DFT results

Task: estimate the HISS result for the Sn-C pair (Sn_Hf–C_O) in m-hafnium(IV) oxide (on the O site with 4 Hf neighbours at a mean 2.20 Å, net spin 1 μB at charge -1 and 0 μB at charge -2) (remark: one charge is never the lowest (negative U)).
Answer: offset ΔQ of the potential energy curve minima for charge states -1 and -2 2.46 amu^½ Å and largest single-atom relaxation between charge states -1 and -2 0.10 Å

Task: estimate the HSE result for the Zn-Be pair (Zn_Al–Be_Al) in w-aluminium nitride (charge +1, spin 3/2, about Cs symmetry, nucleus: Be with 3 N at 1.69 to 1.77 Å, part of the defect, 2.56 Å from the atom with the most spin) (remark: a lower, rearranged state exists; a state with opposed spins is lower; the ground state is unsure).
Answer: PAW-sphere p spin population of the atom -0.002 electrons

Task: estimate the r²SCAN result for Ar bound to the N vacancy in WN (tungsten mononitride) in Pm-3m (Ar next to 4 W and 8 N).
Answer: d_min(Ar-W) 2.39 Å, d_min(Ar-N) 2.82 Å and d(Ar–V_N) with the vacancy at the nearest ideal N site 0.09 Å

Task: estimate the r²SCAN+rVV10 result for the etch step (*Ge)Ge(OH)3 + H2O(g) → *GeH + Ge(OH)4(g) (H2O breaking the last Ge-Ge back bond; once the site has reacted with 2 H2O) on H-covered Ge(111) with one adatom bound to each topmost Ge (1.25 nm² cell).
Answer: vibrational zero-point correction to ΔE‡ with respect to the pre-reaction adsorption complex -0.02 eV, transition-state ZPVE relative to that of the separated reactants 0.08 eV and ZPE correction to the reactant adsorption energy 0.1 eV

Task: estimate the r²SCAN result for an In atom (bonded to 6 O; 2.94 Å from the defect) at an O vacancy holding two H (charge +2; as one H on metal and a hydroxyl; the missing O was bonded to 3 Ga; nearest metals Ga at 1.9 Å, Ga at 2.0 Å, Ga at 2.4 Å, In at 3.3 Å and Ga at 3.3 Å) in amorphous In-Ga-O with In:Ga = 1:1 (remark: such values missed their lab check, which had only other elements; a learned potential made the glass; the sign means little, as η is near 1).
Answer: ¹¹⁵In nuclear quadrupole coupling constant (C_Q) 68 MHz and quadrupole asymmetry parameter η 0.96

Task: estimate the B3LYP-D4/C-PCM result for the first transition state in the aqueous cleavage of the In-P bond of In(OH)2(H2O)-PH2 (a cluster model of InP) by water (6 further explicit waters, in pure water, hydrolysis; at this point: H transfer).
Answer: d(In–P) for the bond to the leaving group 2.533 Å and magnitude of the unstable-mode frequency 1084 cm-1

Task: estimate the r²SCAN+rVV10 result for the reaction H2(g) + C2H5* → H* + C2H6(g) (exchange with a surface group; the molecule's H atom bonds to the surface group's C atom, and the rest of the molecule stays on the surface) at a surface Ga atom on otherwise clean (10-10)-oriented GaN surface (a neighbouring N bears H, 1.32 nm² cell).
Answer: ΔE_ZPE of the intrinsic activation barrier (adsorbed state → TS) -0.01 eV, change in the transition-state energy on including ZPE, versus separated reactants 0.09 eV, zero-point energy correction to the adsorption energy before reaction 0.10 eV and change in zero-point energy from the separated reactants to the separated products 0.17 eV

Q: What does r²SCAN give for an Li atom inserted into amorphous TiSi (relaxed from the largest voids, mean over sites) (remark: this method missed its lab check; a learned potential made the glass; single hops understate the barrier to diffusion)?
A: The energy barrier of the most facile single hop is 1.18 eV and the solution energy at the transition state of the lowest-barrier hop (bulk Li reference) is 1.68 eV.

Q: What does r²SCAN+rVV10//rev-vdW-DF2 give for Cl transfer to the surface (SiH3Cl* → SiH3* + Cl*) on the Si-terminated (112) slab of tetragonal MoSi2 with a preadsorbed I layer of 5.6 atoms nm⁻² (1.24 nm² cell) (remark: the same calculation in rev-vdW-DF2 missed its lab check on clean surfaces' barriers; the barrier may be too high, as the path starts above the reactants' lowest state; the surface itself rearranges; the layer rearranges into a higher form than its reference, and a lower one may exist; the search may have missed a lower arrangement of the layer; it binds differently on the clean surface)?
A: The E_TS(covered) − E_TS(clean), both relative to the gas phase is 1.29 eV.

Task: estimate the r²SCAN result for the Ni-Se pair (Ni_i–Se_Si) in diamond cubic elemental silicon in Fd-3m (in its lowest form at each charge).
Answer: algebraically smallest eigenvalue of P_ij, the elastic dipole tensor, in the 0 charge state (positive if the crystal expands) 1.9 eV, intermediate principal elastic dipole component, charge 0 (sign convention: positive = expansive) 2.4 eV and largest principal value of the elastic dipole tensor in charge state 0 (positive for lattice expansion) 8.1 eV

Q: What does r²SCAN give for monoclinic β-Ga2O3 (C2/m) with 4.17% of the Ga atoms replaced by As (1.6×10²¹ cm⁻³) (periodic array of neutral dopants, site beside 6 O, at the undoped r2SCAN lattice, site symmetry m, no spin-orbit coupling) (remark: not checked against measurements; another form is close in energy, and other methods may prefer it)?
A: The calculated in-gap impurity band centroid above the valence band edge is 1.69 eV, the calculated energy of the in-gap impurity band bottom with respect to the valence band edge is 1.39 eV, the calculated upper edge of the in-gap impurity band relative to the VBM is 1.79 eV, the fractional occupancy f of the in-gap impurity band is 100 %, the As-projected weight of the in-gap impurity band is 28 % and the contribution from the neighbours of As to the impurity band in the band gap is 57 %.

Q: What does r²SCAN give for the C-Al pair (C_Si–Al_Si) in α-quartz silicon(IV) oxide (in its lowest form at each charge) (remark: not checked against measurements)?
A: The lowest principal value of the elastic dipole tensor for q = -1, E_F = E_VBM (positive = expansive) is -6.6 eV, the elastic dipole tensor, middle principal component, q = -1, E_F at VBM, positive if the defect expands the lattice is -4.8 eV and the largest elastic dipole eigenvalue at charge -1, Fermi energy at the valence-band maximum (positive if the lattice expands) is 0.4 eV.

Q: What does r²SCAN give for an O atom (of a hydroxyl; neighbours Ga at 2.08 Å (which has 5 O), Ga at 2.13 Å (5 O), In at 2.20 Å (6 O); H at 1.000 Å; 1.0 Å from the defect) at interstitial H (charge +1; as a hydroxyl; nearest metals In at 2.5 Å, In at 2.5 Å, In at 2.7 Å, Ga at 2.7 Å and Ga at 2.7 Å) in amorphous In-Ga oxide (In:Ga = 1:2) (remark: not checked against measurements; a learned potential made the glass; without the cell's charged background, about 0.2 eV higher per unit of positive charge; with the core hole its sign may differ)?
A: The O 1s BE shift (initial state only) vs. mean O BE of the defect-free film is 0.50 eV and the defect-induced initial-state shift in the O 1s binding energy of the same atom is 1.00 eV.

Task: estimate the ωB97M-V/SMD//B3LYP-D4 result for the intermediate in the aqueous cleavage of the Ga-O bond of Ga(OH)2(H2O)-OZn(OH)(H2O)2 (a cluster model of an oxide of In, Ga, Zn or Sn, such as IGZO or ITO) by HCl (3 further explicit waters, etchant at 1 mol/L, its parts already together, a path on which the metal first binds the new group; at this point: with the bond whole and a new group other than water on the metal).
Answer: WBI of the Ga–O bond to the leaving group 0.47 and bond order (Wiberg) of the new Ga–Cl linkage 0.45

Task: estimate the PBEsol on HSE06 geometries result for a Cu atom occupying a Si lattice site in 3C-carborundum in F-43m (3C polytype, charge -1, spin 1, about C3v symmetry, nucleus: Si with 4 C at 1.82 to 1.90 Å, 3.03 Å from the atom with the most spin, mean of 3 alike).
Answer: atomic spin population (Voronoi partitioning) 0.010 electrons

Q: What does RPBE on rescaled r²SCAN geometries give for He bound to the C vacancy in Ti2AlC in P63/mmc (He next to 3 Ti, including the vacancy's formation, He taken from He gas, removed C referred to the pure element) (remark: not checked against measurements)?
A: The energy of solution ΔE_sol (ZPE not included) is 5.44 eV and the dissolution energy with r2SCAN zero-point correction is 5.53 eV.

Task: estimate the r²SCAN result for Na migration by the interstitial mechanism in TaB2 in P6/mmm (remark: not checked against measurements; the ideal crystal is unstable in this method).
Answer: E_m in the (001) plane 1.36 eV, migration energy for three-dimensional diffusion 1.96 eV, dissolution energy of Na at the rate-limiting saddle point (reference: bulk sodium) 12.95 eV, E_int − E_min, with E_int for the true interstitial and E_min for the lowest-energy form, on a host site 1.20 eV and E_m for the direct interstitial mechanism, solute never residing on a host site 0.16 eV

Task: estimate the r²SCAN+rVV10 result for the band of the rock of CH3 bonded to C (mixed with the C-C stretch of CH3 bonded to C; the 3rd highest in wavenumber of 3 such; 2 modes per cell) at the reacting site after the step O-AlMe(OiPr)* + H2O → O-Al(OH)(OiPr)* + CH4 (earlier: AlMe2(OiPr) monomer binds at O-H and loses Me as CH4) on amorphous InGaZnO4 slab bearing 6.9 OH per square nanometer of surface (1.2 nm² cell) (remark: not checked against measurements; one small patch, and a learned potential made the glass; the product may have lower forms).
Answer: out-of-plane IR intensity per cell 1.2 km/mol

Q: What does r²SCAN give for a Ga vacancy decorated with 3 H atoms near the Al2O3/GaN(0001) interface (3.4 Å into the GaN from interface 1, the Ga face, (0001), of GaN against Al2O3) (remark: one site in one model; one charge is only metastable; includes a wider rearrangement of the stack; the same calculation in HSE06 missed its lab check)?
A: The defect transition level (+2/0) above E_V of GaN is -0.14 eV and the defect transition level (+1/0) above E_V of GaN is -0.14 eV.

Task: estimate the RPBE on r²SCAN geometries result for a Cr atom occupying a Ni lattice site in NiSi (nickel monosilicide) in Pnma (rich limits set by the pure elements or spontaneous vacancies, ignoring other compounds) (remark: not checked against measurements).
Answer: dissolution energy of Cr from bulk Cr (Ni-rich) 1.09 eV and dissolution energy of Cr from bulk Cr (Si-rich) 0.16 eV

Q: What does r²SCAN give for a Ga atom (bonded to 4 O; 3.70 Å from the defect) at interstitial H (charge +1; as a hydroxyl; nearest metals Ga at 2.4 Å, Zn at 2.7 Å, Ga at 2.8 Å, Zn at 2.8 Å and Ga at 3.4 Å) in amorphous Ga-Zn-O with Ga:Zn = 1:1 (remark: such values missed their lab check; a learned potential made the glass; the sign means little, as η is near 1)?
A: The C_Q(⁷¹Ga) is -12.3 MHz and the quadrupole asymmetry parameter η is 0.95.

Q: What does DD-r²SCAN give for the In-Al pair (In_Sn–Al_Sn) in rutile tin(IV) oxide (in its lowest form at each charge) (remark: the supercell may bias an open shell's anisotropy; not checked against measurements)?
A: The lowest principal value of the elastic dipole tensor for q = -1, E_F = E_VBM (positive = expansive) is -6.3 eV, the elastic dipole tensor, middle principal component, q = -1, E_F at VBM, positive if the defect expands the lattice is -5.7 eV and the largest elastic dipole eigenvalue at charge -1, Fermi energy at the valence-band maximum (positive if the lattice expands) is 0.9 eV.

Task: estimate the ωB97M-V/SMD//B3LYP-D4 with no outer waters result for the aqueous conversion of [Ge(H2PO4)(H2O)3]⁺ (seesaw, singlet, ligand bound by 1 phosphoryl O, protonated at phosphoryl O ×2) to [Ge(H3PO4)(OH)(H2O)]⁺ (trigonal pyramidal, singlet, ligand bound by 1 phosphoryl O, protonated at phosphoryl O ×3) (balanced by liquid water; ligand, in any protonation state: phosphate) (remark: not checked against measurements).
Answer: ΔG°(25 °C) -4.0 kJ mol⁻¹

Q: What does ωB97M-V/SMD//B3LYP-D4 give for the second transition state in the aqueous cleavage of the Si-O bond of Si(OSiH3)3-OSiH3 (a cluster model of SiO2) by two HF (3 further explicit waters, etchant at 1 mol/L, its parts already together, associative path; at this point: H transfer)?
A: The WBI of the Si–O bond to the leaving group is 0.68, the IAO net charge q(Si) of the central atom is 1.90 e and the q_IAO(leaving O) is -1.00 e.

Q: What does r²SCAN give for a N atom occupying an O lattice site in HfSiO4 (hafnium(IV) silicate) in I41/amd (net spin 1 μB at charge +4 and 2 μB at charge +3) (remark: it has rearranged away from the named sites; the same atoms are lower as another defect; one charge is never the lowest (negative U); the spin is unsure; one vibration describes it poorly; from an extrapolated curve; such values missed their lab check)?
A: The HR factor, q = +4, starting at the q = +3 geometry is 57.

Q: What does HSE give for near-interface V_O in a HfO2/SiO2/Si(110) heterostructure (0.2 Å into the amorphous SiO2 from interface 1, the upper (110) face of Si against SiO2, at a site bonded to 2 Si) (remark: one site in one model; one charge is only metastable; this method missed its lab check)?
A: The thermodynamic charge-state transition energy (0/-1) from the top of the silicon valence band is 3.07 eV, the depth of the (0/-1) transition level below the Si conduction band edge is -1.94 eV, the ε(0/-1) − E_VBM, a-SiO2 is 6.61 eV, the conduction band minimum of amorphous SiO2 minus the (0/-1) charge transition level is 0.86 eV, the ε(0/-1) − E_VBM, a-HfO2 is 5.92 eV and the conduction band minimum of amorphous HfO2 minus the (0/-1) charge transition level is -0.37 eV.

Task: estimate the PBE0-D3(BJ) on r²SCAN+rVV10 geometries result for the reaction Si-O + H2S → Si-SH + H-O of one molecule with one Si-O bond in amorphous-phase Si2N2O (at one 1.61 Å bond picked as typical, with the attacked Si bonded to 1 O and 3 N, and the leaving O to 2 Si at an angle of 163° to the bond) (remark: barely checked against measurements; a learned potential made the glass; other bonds change too; probably about 0.2 eV too low, to judge by coupled cluster on molecules; the highest of 2 saddles; a higher saddle may lie on the way).
Answer: relative TS energy ΔE_TS (w.r.t. the gas-phase reactant and guest-free glass) 3.14 eV

Q: What does HSE06 on r²SCAN geometries give for an O atom (bonded to 2 Ga and 1 Zn; 3.09 Å from the defect) at interstitial H (charge -1; as a hydroxyl; nearest metals Ga at 2.5 Å, Zn at 2.5 Å, Zn at 2.5 Å, Ga at 3.0 Å and Ga at 3.0 Å) in amorphous Ga-Zn-O with Ga:Zn = 2:1 (remark: such values missed their lab check; a learned potential made the glass; metals trap two of the electrons; includes a lasting rearrangement of the glass)?
A: The NQCC C_Q for ¹⁷O is 5.26 MHz.

Q: What does HSE06 ΔSCF give for a Ge atom (bonded to 1 O at 1.86 Å, 1 F at 2.02 Å and 3 Ge at 2.49 to 2.69 Å; bonded to the added F; 0.2 Å into the Ge from the interface) at a Ge dangling bond (backed by three Ge) with added F (charge 0; 0.1 Å into the amorphous Al2O3 from the interface) in a stack of Ge(001)–Al2O3 interface (remark: atoms' shifts narrowly missed their lab check; one small model of the interface; includes a wider rearrangement of the stack)?
A: The defect-induced shift in the Ge 2p binding energy of the same atom is 1.21 eV.

Q: What does r²SCAN give for C-doped AlAs (F-43m, 6.8×10²⁰ cm⁻³, 3.12% of Al sites substituted) (periodic array of neutral dopants, at the undoped r2SCAN lattice, no spin-orbit coupling) (remark: not checked against measurements)?
A: The calculated shift in bandgap energy from the undoped to the doped crystal (host-like band edges) is -0.037 eV.

Q: What does r²SCAN with a full core hole give for an O atom (neighbours Ga at 2.10 Å (which has 5 O), In at 2.20 Å (5 O), In at 2.21 Å (5 O), In at 2.21 Å (6 O)) in amorphous In-Ga-O with In:Ga = 3:1 (defect-free, quenched sample 8, 1 eV broadening, energy scale calibrated to ZnO's measured peak) (remark: not checked against measurements; a learned potential made the glass)?
A: The maximum cross-section σ_max of the 1st of 3 O K-edge absorption peaks is 1.35 Mb, the maximum cross-section σ_max of O K-edge absorption peak 2 of 3 is 0.76 Mb and the σ_peak (O K-edge XAS, peak 3 of 3) is 0.72 Mb.

Q: What does HSE06 on r²SCAN geometries give for an O atom (bonded to 1 Ga and 2 Zn; 2.81 Å from the defect) at interstitial H (charge -1; as H on metal; nearest metals Zn at 1.6 Å, Ga at 1.8 Å, Zn at 2.9 Å, Ga at 3.0 Å and Ga at 3.3 Å) in amorphous multicomponent oxide with In, Ga and Zn cations in a mole ratio of 1:1:2 (remark: such values missed their lab check; a learned potential made the glass; usually not the lowest form at this charge; includes a lasting rearrangement of the glass)?
A: The NQCC C_Q for ¹⁷O is 4.42 MHz.